Simulation summary

PdPt2P (Cmcm) / DFT (r2SCAN) / palladium 4d density of states at the Fermi energy per eV per palladium atom: 0.24 / platinum 5d density of states at the Fermi energy per eV per platinum atom: 0.24 / phosphorus 3p density of states at the Fermi energy per eV per phosphorus atom: 0.21